DFT results

InGaAsCl (space group R3m) by PBE0@PBE => theoretical band gap 2.21 eV
Sn3SiO8 (space group P2/m), on the lattice of Sn3GeO8 by HSE06@PBE => theoretical band gap 2.35 eV